Calculated properties

ωB97M-V/SMD//B3LYP-D4 gives the second transition state in the aqueous cleavage of the Si-O bond of Si(OSi(OH)3)2F-OSi(OH)3 (a cluster model of SiO2) by OH⁻ (3 further explicit waters, etchant at 1 mol/L, associative path; at this point: H transfer) a Si-O Wiberg bond order (bond to the leaving group) of 0.57, an intrinsic atomic orbital charge on the central Si of 1.93 e and an intrinsic atomic orbital charge on the leaving O of -1.01 e.

LDA on r²SCAN+rVV10 geometries predicts that a polar Pca2_1 Hf0.5Zr0.5O2(001) slab between the (110) faces of two tungsten electrodes shorted together (8 cation planes thick, ordered alloy, bcc W strained to fit the film, abrupt single-domain model, polarization counted from cubic fluorite, with Nb in place of the metal of the electrode's first plane at its top interface, polarized away from the top interface) (remark: not checked against measurements) has a shift of the top interface's electron barrier from the unmodified interface's of -0.35 eV.

G0W0@ωB97X-D3(BJ)//ωB97X-D3(BJ) gives gaseous CuCl(C2Me2) (name: (2-butyne)chlorocopper) (remark: not checked against measurements) a binding energy of occupied level 7 (counted from the highest, with levels of like energy grouped) of 10.8 eV, a binding energy of occupied level 8 (counted from the highest, with levels of like energy grouped) of 10.9 eV, a binding energy of occupied level 9 (counted from the highest, with levels of like energy grouped) of 11.8 eV, a binding energy of occupied level 10 (counted from the highest, with levels of like energy grouped) of 12.6 eV, a binding energy of occupied level 11 (counted from the highest, with levels of like energy grouped) of 15.8 eV and a binding energy of occupied level 12 (counted from the highest, with levels of like energy grouped) of 16.1 eV.

RPBE//rev-vdW-DF2 predicts that AlH(CH3)Cl(ads) → Al(CH3)Cl(ads) + H(ads) on Al/Cu-terminated η2-CuAl(001) in the b < c < a axis setting (remark: this method puts whole depositions too far uphill) has a reaction energy (each species adsorbed separately) of 0.27 eV.

ωB97M(2) with measured sublimation enthalpies gives the reaction Rh(EtCp)(chd)(g) + 17/2 H2(g) → Rh(s) + C6H6(g) + 7 CH4(g) (chd: 1,3-cyclohexadiene) (remark: the same calculation in ωB97M-V missed its lab check) a reaction enthalpy at 298 K of -6.43 eV.

ωB97M-V/SMD//B3LYP-D4 gives the NH2OH + SiH2(OH)(PH2) reaction yielding SiH2(OH)(ONH2) + PH3 in water (undissociated molecules at 1 mol/L in pure water, no explicit solvent) (remark: checked against only a few measurements) a Gibbs energy of reaction at 25 °C of -77.1 kJ/mol and an electronic energy of reaction of -73.9 kJ/mol.

r²SCAN ΔSCF on r²SCAN+rVV10 geometries predicts that an O atom (in C4H10AlO4; bonded to 2 O) of the adsorbed product of the step O-AlMe(OiPr)* + O3 → O-AlMe(OCMe2-OOOH)* (earlier: AlMe2(OiPr) monomer binds at O-H and loses Me as CH4) on hydroxylated (0001) surface of α-Al2O3 with a bridging OH density of 15.3 nm⁻² (coverage 0.73 per nm²) (remark: its lab check passed, but had no case like this; the product may have lower forms; less sure, as electrons probably drifted into a level that the hole pulls down) has a core-level O 1s binding energy (from the vacuum level of the adsorbate-free surface, calibrated to one measured line) of 538.92 eV, a core-level O 1s binding-energy shift (relative to the substrate's own line) of 4.68 eV and a final-state (screening) part of the O 1s shift (relative to the substrate's own line) of 0.35 eV.

optB88-vdW//rev-vdW-DF2 gives the surface dissociation step CH3CH2CH2* + * → CH3CHCH2* + H* on Al/Ru-terminated RuAl(110) (remark: the same calculation in rev-vdW-DF2 missed its lab check) an activation barrier from the adsorbed reactant of 0.11 eV.

HSE06 hybrid DFT predicts that a Si vacancy near the interface of nitrided SiO2 on Si(110) (8.4 Å into the Si from interface 1, at a site bonded to 4 Si) (remark: one site in one model; this method missed its lab check) has a vertical level above valence band of Si (charge 0 to -1) of 0.98 eV, a relaxation energy after the vertical transition (charge 0 to -1) of 0.21 eV, a vertical level above valence band of Si (charge -1 to 0) of 0.59 eV, a relaxation energy after the vertical transition (charge -1 to 0) of 0.18 eV and a mass-weighted displacement ΔQ between the charge states (0/-1) of 4.0 amu^½ Å.

r2SCAN meta-GGA predicts that vacancy-mediated La diffusion in ZrN (space group Fm-3m, cubic) (on Zr's site, paired with a vacancy of Zr) (remark: this method missed its lab check) has an activation energy of diffusion at a fixed vacancy concentration of 4.14 eV.

r2SCAN meta-GGA gives an O atom (neighbours Ga at 1.88 Å (which has 4 O), Ga at 1.90 Å (4 O), Ga at 1.94 Å (4 O); 2.56 Å from the defect) at an O vacancy (charge 0; the missing O was bonded to 3 Ga; nearest metals Ga at 1.4 Å, Ga at 1.8 Å, Ga at 2.2 Å, Ga at 2.8 Å and Ga at 3.0 Å) in amorphous-phase Ga2O3 (remark: such values missed their lab check; a learned potential made the glass) a quadrupole coupling C_Q of ¹⁷O of 6.43 MHz and a field-gradient asymmetry η of 0.13.

LAK with a full core hole on r²SCAN geometries gives an O atom (neighbours Zn at 1.92 Å (which has 4 O), Zn at 1.92 Å (4 O), Zn at 1.96 Å (4 O), In at 2.15 Å (6 O); 2.64 Å from the defect) at an O vacancy (charge +2; the missing O was bonded to 1 Ga and 2 Zn; nearest metals Zn at 2.3 Å, Zn at 2.4 Å, Ga at 2.5 Å, Zn at 2.9 Å and Ga at 3.0 Å) in amorphous 1:3:6 indium-gallium-zinc oxide (remark: such values missed their lab check; a learned potential made the glass) a shift of the onset of the O K-edge absorption (relative to the same atom without the defect) of -0.33 eV and a shift of the centroid of the O K-edge absorption (relative to the same atom without the defect) of -0.04 eV.

RPBE on r²SCAN+rVV10 geometries gives a polar Pca2_1 ZrO2(001) slab between the (110) faces of two molybdenum electrodes shorted together (8 cation planes thick, bcc Mo strained to fit the film, abrupt single-domain model, polarization counted from cubic fluorite, with 1/2 N added for each outermost cation at its top interface, polarized away from the top interface) (remark: the same calculation in HSE06 missed its lab check) an electron barrier (interface that the polarization points away from) of 1.32 eV, an electron barrier (interface that the polarization points toward) of 1.27 eV, a hole barrier (interface that the polarization points away from) of 2.63 eV and a hole barrier (interface that the polarization points toward) of 2.68 eV.

PW6B95-D3(BJ)//ωB97X-D3(BJ) predicts that the gas-phase reaction of MoOF4 with (CH3)2NNH2 giving MoO(CH3N(CH3)NH)F3 and HF (remark: the same calculation in ωB97M-V missed its lab check on transition metals' reaction enthalpies) has a reaction enthalpy at 298 K of -35.1 kJ/mol.

PBE0-D3(BJ)//ωB97X-D3(BJ) gives the gas-phase dissociation SeMePh → SeMe + Ph (remark: not checked against measurements) a bond dissociation energy at 0 K of 3.11 eV.

optB88-vdW//rev-vdW-DF2 gives dissociation of adsorbed Si2H6 into SiH3SiH2* and H* on Si-terminated WSi2(112) (tetragonal phase) bearing 4.0 N(CH3)2 per nm² (1.24 nm² cell) (remark: the same calculation in rev-vdW-DF2 missed its lab check on clean surfaces' barriers) an activation barrier from the adsorbed reactant of 0.73 eV, a reverse activation barrier from the separately adsorbed products of 1.41 eV, an energy of the transition state relative to the gas-phase reactant of 0.27 eV and an energy of the transition state less that on the clean surface, both relative to the gas of 0.35 eV.

r²SCAN with a full core hole gives an O atom (neighbours Ga at 1.80 Å (which has 4 O), Ga at 1.85 Å (4 O), In at 2.24 Å (6 O); 1.92 Å from the defect) at an O vacancy (charge +2; the missing O was bonded to 3 Ga; nearest metals Ga at 2.2 Å, Ga at 2.5 Å, Ga at 2.6 Å, Ga at 2.8 Å and Ga at 3.1 Å) in amorphous indium gallium oxide with an atomic In:Ga ratio of 2:1 (1 eV broadening, energy scale calibrated to ZnO's measured peak) (remark: such values missed their lab check; a learned potential made the glass; the structure isn't a minimum in HSE06) an onset of the O K-edge absorption (where the cross-section reaches 0.25 Mb) of 532.31 eV, a centroid of the O K-edge absorption (over 528 to 548 eV) of 538.93 eV, a peak energy of the O K-edge absorption (1st of 3 peaks) of 533.9 eV, a peak energy of the O K-edge absorption (2nd of 3 peaks) of 538.1 eV and a peak energy of the O K-edge absorption (3rd of 3 peaks) of 546.5 eV.

r2SCAN meta-GGA predicts that vacancy-mediated Ni diffusion in RuSi (space group Pm-3m, cubic) (on Ru's site, paired with a vacancy of Ru, rich limits set by the pure elements or spontaneous vacancies, ignoring other compounds) (remark: this method missed its lab check; an upper bound; diffusion in real samples may be far faster) has an activation energy of diffusion with equilibrium vacancies (Ru-rich) of 4.36 eV and an activation energy of diffusion with equilibrium vacancies (Si-rich) of 4.09 eV.

TASK gives interstitial hydrogen near the 4H-SiC(1-100)/SiO2 interface (5.6 Å into the 4H-SiC from interface 2, bonded to 1 C at charge +1, bonded to 4 Si at charge -1) (remark: one site in one model; the same calculation in HSE06 missed its lab check) a transition level above valence band of 4H-SiC (+1/-1) of 1.44 eV.

GGA-PBEsol gives the band of the antisymmetric C-H stretch of CH3 bonded to Hf (2 modes per cell) at the reacting site after the step O-H* + Hf(MeCp)2Me(OMe) → O-Hf(MeCp)2Me* + MeOH on α-cristobalite SiO2(101) with 4.9 single silanols per nm² (1.6 nm² cell) (remark: the product may have lower forms) a mean length of the stretching bonds of 1.106 Å.

r2SCAN meta-GGA gives Zn-doped InSb (F-43m, 9.0×10²⁰ cm⁻³, 6.25% of In sites substituted) (periodic array of neutral dopants, at the undoped r2SCAN+rVV10 lattice, site symmetry -43m) (remark: not checked against measurements) a mean nearest-neighbor distance of Zn of 2.658 Å, a displacement of Zn from the lattice site of 0.00 Å and a mean nearest-neighbor distance of the replaced atom in the undoped host of 2.824 Å.

RPBE//rev-vdW-DF2 predicts that atomic H adsorbed on Al-terminated θ-CuAl2(001) precovered with 13.7 H per nm² (1.83 nm² cell) (remark: the same calculation in rev-vdW-DF2 missed its lab check on clean surfaces; the surface itself rearranges; may include a further rebuilding of the surface) has a formation energy (against H2(g)) of 0.04 eV.

binary-encounter-Bethe (BEB) theory on G0W0 levels//ωB97X-D3(BJ) gives gaseous NF (name: nitrogen monofluoride) (remark: not checked against measurements) a total electron-impact ionization cross section at 15 eV of 0.104 Å², a total electron-impact ionization cross section at 20 eV of 0.425 Å², a total electron-impact ionization cross section at 30 eV of 1.28 Å², a total electron-impact ionization cross section at 50 eV of 2.24 Å², a total electron-impact ionization cross section at 70 eV of 2.64 Å² and a total electron-impact ionization cross section at 100 eV of 2.82 Å².

r2SCAN meta-GGA gives a pair made of a F substitutional on O and a Mg substitutional on Al in rhombohedral perovskite LaAlO3 (charge 0, atom: O with 1 Al at 1.85 Å, 1 Mg at 1.99 Å and 4 La at 2.46 to 2.91 Å, 2.0 Å from the defect) a Bader charge of O (ground state) of -1.52 e and a change in the Bader charge of O (from the perfect crystal) of 0.03 e.

HSE06 hybrid DFT predicts that a pair made of a Ga substitutional on Al and a Ti substitutional on Al in wurtzite AlN (charge 0, spin 1/2, about C1 symmetry, nucleus: Al with 4 N at 1.88 to 1.90 Å, 3.0 Å from the atom with the most spin) has a net spin on the atom (in its Voronoi cell) of 0.004 electrons, a net s spin on the atom (in its PAW sphere) of 0.001 electrons, a net p spin on the atom (in its PAW sphere) of 0.001 electrons and a net d spin on the atom (in its PAW sphere) of 0.001 electrons.

rev-vdW-DF2 gives outward migration of chlorine at Cu(100) (1.7 Cl atoms/nm², from its most stable site 2.15 to 4.3 Å deep to that on the surface) (remark: not checked against measurements; metastable, as a structure with a displaced host atom lies over 1 eV lower; a lower route may have been missed; the saddle leads to a state with a displaced host atom) an overall barrier (without zero-point energy) of 0.09 eV, a zero-point correction to the barrier of -0.01 eV and a rate prefactor (300 °C) of 5.1e+12 s⁻¹.

r2SCAN meta-GGA predicts that C_Si + H near the Si3N4/Si(001) interface (3.8 Å into the Si from interface 1) (remark: one site in one model; this method missed its lab check) has a C-H bond length (charge state +1) of 1.104 Å, a harmonic C-H stretch wavenumber (charge state +1) of 2926 cm-1, an anharmonic C-H stretch wavenumber (charge state +1) of 2782 cm-1, a harmonic C-D stretch wavenumber (charge state +1) of 2148 cm-1 and an anharmonic C-D stretch wavenumber (charge state +1) of 2070 cm-1.

HSE06 hybrid DFT gives F on C's site next to Si on C's site in 4H-SiC (space group P63mc) (in its lowest form at each charge) (remark: not checked against measurements) a relaxation volume (charge 0) of 20.2 Å³, a slope of the formation energy with tensile biaxial strain in the (001) plane (charge 0) of -305 meV/%, a slope of the formation energy with tensile strain under uniaxial stress along [100] (charge 0, minimum over orientations) of -202 meV/% and a slope of the formation energy with tensile strain under uniaxial stress along [100] (charge 0, maximum over orientations) of 15 meV/%.

r²SCAN + harmonic transition-state theory gives I interstitial migration in Pd (space group Fm-3m, cubic) (under 1 bar of I2, as if the solution stayed dilute and no compound formed) (remark: not checked against measurements; run without spin, though r2SCAN would give the crystal moments; the small cell strains the interstitial, raising its energy; the small cell strains the saddle, raising its energy; one saddle of the network is mostly a move of host atoms, with an assumed prefactor) a log10 of the permeability in atoms/(m s) (100 °C) of -45.5, a log10 of the permeability in atoms/(m s) (400 °C) of -17.0 and a log10 of the permeability in atoms/(m s) (800 °C) of -3.7.

r²SCAN+rVV10 gives polar orthorhombic (Pca21) Hf0.5Zr0.5O2 with Sc on 6.25% of the cation sites and H on 3.12% of the anion sites (stress-free, one quasi-random Hf15Zr15Sc2O62H2 cell, uniform polarization reversal through the tetragonal structure) (remark: this method missed its lab check; real films switch at far lower fields) an intrinsic coercive field from the path's steepest slope (forward) of 13.5 MV/cm and an intrinsic coercive field from the path's steepest slope (backward) of 12.9 MV/cm.

GGA-PBEsol gives niobium cluster (n = 2) on a bare InP(110) substrate (lowest form found, including any reaction with the surface) (remark: the same calculation in r2SCAN+rVV10 missed its lab check; an atom lies within the surface; the lowest form lies wholly beneath the top layer; it reacts with the surface, and a lower structure may well be missing) an energy per atom relative to the bulk metal of 0.63 eV.

r2SCAN meta-GGA predicts that solute Cu atoms in NbSi2 (space group P6_222, hexagonal) (rich limits set by the pure elements or spontaneous vacancies, ignoring other compounds) (remark: this method missed its lab check) has an equilibrium activation energy of diffusion by Si vacancies, from its most stable site (Nb-rich) of 2.48 eV and an equilibrium activation energy of diffusion by Si vacancies, from its most stable site (Si-rich) of 3.28 eV.